Cd2PdPt (P4/mmm), spin-orbit: if heavy | the Boltzmann equation for a metal (r2SCAN, scaled by Ziman's formula, with PBEsol's spin-orbit correction) | phonon-limited electrical resistivity at 77 K from the Ziman formula: 0.79 μΩ-cm
Li5Pd4Pt (R-3m), spin-orbit: if heavy | the Boltzmann equation for a metal (r2SCAN, scaled by Ziman's formula, with PBEsol's spin-orbit correction) | phonon-limited electrical resistivity at 77 K from the Ziman formula: 0.61 μΩ-cm
TiW2Tc (F-43m), spin-orbit: if heavy | the Boltzmann equation for a metal (r2SCAN, scaled by Ziman's formula, with PBEsol's spin-orbit correction) | phonon-limited electrical resistivity at 77 K from the Ziman formula: 0.82 μΩ-cm
C3Mo4N3Ta2 (P-62m), spin-orbit: if heavy | the Boltzmann equation for a metal (r2SCAN, scaled by Ziman's formula, with PBEsol's spin-orbit correction) | phonon-limited electrical resistivity at 77 K from the Ziman formula: 0.84 μΩ-cm
BiIn4Te3 (Pm-3m), spin-orbit: if heavy | the Boltzmann equation for a metal (r2SCAN, scaled by Ziman's formula, with PBEsol's spin-orbit correction) | phonon-limited electrical resistivity at 77 K from the Ziman formula: 5.30 μΩ-cm
B4ReTc (Pmmn), spin-orbit: if heavy | the Boltzmann equation for a metal (r2SCAN, scaled by Ziman's formula, with PBEsol's spin-orbit correction) | phonon-limited electrical resistivity at 77 K from the Ziman formula: 0.47 μΩ-cm